Zr2WN3 in Immm by HSE06 → lowest ω_opt(Γ) (< 0 if imaginary) -129.3 cm^-1
CaAgZn2 in R-3m by PET-OMat-S (machine-learned potential) → lowest ω_opt(Γ) (< 0 if imaginary) 43.57 cm^-1
Nb2VMo in Fm-3m by PBEsol → lowest ω_opt(Γ) (< 0 if imaginary) 212.0 cm^-1
LaCO3F in P-62m, +2.4% shear, axes [0001] and [11-20] by PBEsol → lowest ω_opt(Γ) (< 0 if imaginary) 53.50 cm^-1, mean clamped-ion dielectric constant 3.364, long-wavelength refractive index n_∞ averaged over polarisation directions 1.834
Sc2In2N in R-3m by MACE-MPA-0 (machine-learned potential) → lowest ω_opt(Γ) (< 0 if imaginary) 40.29 cm^-1
Ag2CdSiS2Se2 in Fmm2 by r2SCAN → lowest ω_opt(Γ) (< 0 if imaginary) 30.79 cm^-1
Zn5S2Se2Te in R3m by r2SCAN → lowest ω_opt(Γ) (< 0 if imaginary) 36.28 cm^-1
NaLi2N in I-4m2 by WC → lowest ω_opt(Γ) (< 0 if imaginary) 172.4 cm^-1
CsOsF6 (caesium hexafluoroosmate(V)) in R-3m, +2.4% shear, axes [1-100] and [11-20] by MACE-MPA-0 (machine-learned potential) → lowest ω_opt(Γ) (< 0 if imaginary) 31.86 cm^-1
La3Ga2 in I4/mmm, (001) plane strained biaxially by +1.5% by r2SCAN → lowest ω_opt(Γ) (< 0 if imaginary) 35.37 cm^-1
In2AlBAs4 in Amm2 by r2SCAN → lowest ω_opt(Γ) (< 0 if imaginary) 47.77 cm^-1
KLi2P in Fm-3m by r2SCAN → lowest ω_opt(Γ) (< 0 if imaginary) 165.4 cm^-1
SbRh3 in Pm-3m, (001) plane strained biaxially by -1.2% by LDA → lowest ω_opt(Γ) (< 0 if imaginary) 122.0 cm^-1
SnGe3Si6 in I-4m2, ε = -3% along [110], all other strain components zero by PBEsol → lowest ω_opt(Γ) (< 0 if imaginary) 59.50 cm^-1
GaAlB2P4 in Pm by PET-OMat-S (machine-learned potential) → lowest ω_opt(Γ) (< 0 if imaginary) 83.37 cm^-1
Mg3Cu2In in P4/mmm by PBEsol → lowest ω_opt(Γ) (< 0 if imaginary) 63.10 cm^-1